Calculations on the (Ga(Si)–Ga(Si)) defect complex in alpha-quartz silicon(IV) oxide (charge -1, spin 1/2, about C1 symmetry, nucleus: O with 2 Ga at 1.90 to 1.92 Å, with the most spin) with DD-PBE0 on HSE06 geometries yield a Fermi contact hyperfine coupling a_iso of ¹⁷O of -61.3 MHz, an anisotropic ¹⁷O hyperfine coupling constant b (A∥ = a + 2b) of -140 MHz, a ¹⁷O quadrupolar coupling constant CQ of -15.4 MHz and a net spin within the atom's Voronoi cell of 0.975 electrons. Calculations on TaF₅* → TaF₄* + F* on the Al-terminated Al₃Ta(110) surface with 3.6 CH₃CH(CH₂)CH₃/nm² preadsorbed (surface cell area 1.4 nm²) with optB88-vdW//rev-vdW-DF2 (remark: the same calculation in rev-vdW-DF2 missed its lab check on clean surfaces' barriers; the layer rearranges into a higher form than its reference, and a lower one may exist; an adsorbed state may be short-lived) yield an activation energy from the adsorbed reactant of 0.10 eV. With rev-vdW-DF2, we obtain for the reaction Al(Me-amd)* → Al* + Me-amd* on Al/Cu-terminated θ-CuAl2(101) (Me-amd: N,N'-dimethylacetamidinate) (remark: this method puts whole depositions too far uphill) a reaction energy for separately adsorbed reactants and products of 0.17 eV. Calculations on the reaction HN(CH3)2* → N(CH3)2* + H* on Al-terminated D023-ZrAl3(110) with rev-vdW-DF2 yield a transition-state N–H bond length for the bond being broken of 1.61 Å, a ν_imag of the transition state (magnitude, slab frozen) of 783 1/cm, a net charge on the adsorbate at the saddle point (Bader partitioning) of -1.05 e and a ZPVE correction to the forward barrier height of -0.27 eV. Calculations on the aqueous reaction H2O + [SiF3(SiH2BH3)]⁻ → SiF3(OH) + [SiH3(BH3)]⁻ (undissociated molecules at 1 mol/L in pure water, no explicit solvent) with PBE0-D3(BJ)/SMD//B3LYP-D4 (remark: checked against only a few measurements) yield a G(products) − G(reactants) at 25 °C of -78.7 kJ mol⁻¹. With PBEsol on rescaled r2SCAN geometries, we obtain for a free-standing 2.98 nm thick (001) film of TiSi2 in Fddd (with a the shortest axis and c the longest, 14 atomic layers, with 5.1 N atoms/nm² adsorbed in an ordered layer on the top face) (remark: functionals differ widely on its moments) a max. site magnetic moment of 0.00 μB. Calculations on the TiN/AlN/TiN stack in short circuit ((0001)-oriented wurtzite film, Ti-terminated (111) electrodes) (8 cation planes thick, rock-salt TiN strained to fit the film, abrupt single-domain model, with 1/3 N removed for each outermost cation at its top interface, at the bottom electrode) with PBEsol on r2SCAN+rVV10 geometries (remark: the same calculation in r2SCAN+rVV10 missed its lab check; sensitive to spin; includes any change in the interface's bonding) yield a change in electron Schottky barrier height on polarization reversal (P away from minus toward the electrode) of -0.26 eV. Calculations on the (Zn(Ga)–V(O)) defect complex in indium gallium zinc oxide in P2/m, no. 10 (S = 1/2 center in charge state 0 on the O site (2 Ga + 2 Zn, d_avg = 1.99 Å), symmetry close to Cs, host with ordered rows of Ga and Zn) with HSE (remark: this charge is never the stable one) yield a total spin population on the Ga atoms of 0.04 electrons, a total spin population on the In atoms of 0.02 electrons, a total spin population on the O atoms of 0.37 electrons and a total spin population on the Zn atoms of 0.57 electrons. Calculations on the removal of one surface atom as AuF3(g) on F-adsorbed Au(111) (θ = 13.7 F/nm², initially adsorbate-free surface) (0.87 nm² surface cell) with r2SCAN+rVV10 (remark: not checked against measurements; a rebuilt layer, which a real surface needn't reach; an upper bound) yield an energy cost of removal at the easiest site found, with any ligands abstracted from the surface of 3.17 eV. Calculations on Re(Al) in tantalum aluminum carbide Ta₂AlC in P6₃/mmc, no. 194 with r²SCAN yield an atomic magnetic moment of rhenium of 0 μB, a defect relaxation volume of 1.4 Å^3, a shortest rhenium-tantalum distance of 2.84 Å and a shortest rhenium-aluminum distance of 2.98 Å. Calculations on Nᵢ in hafnium zirconate in Pc, no. 7 (M_tot = 1 μ_B at q = +2, M_tot = 0 μ_B at q = +1, metastable state at q = +1) with r²SCAN (remark: the host also self-traps holes; from an extrapolated curve; such barriers missed their lab check, and real ones can be far lower) yield a classical barrier for hole capture at charge state +1 (configuration-coordinate diagram) of 0.06 eV and a nonradiative hole capture barrier in the Marcus approximation, charge state +1 before capture of 0.07 eV. With r2SCAN+rVV10, we obtain for a surface O atom (bonded to H and 2 Ga; donating an H bond to O; 0.1 Å below the adsorbate-free surface's top heavy atom; one of 2 alike) beside reacted H2O2 (split into O2 (on Ga) and 2 × H (on O)) on pristine β-Ga₂O₃(010) (coverage = 0.73/nm2) (remark: the surface is metastable, as it has a lower form; other products may be lower) an interatomic distance between bonded O and H atoms of 0.98 Å, a d_min(O–Ga) of 1.88 Å, a length of the longest oxygen–gallium bond of 1.94 Å and a H···O distance as donor D in D–H···O of 1.86 Å.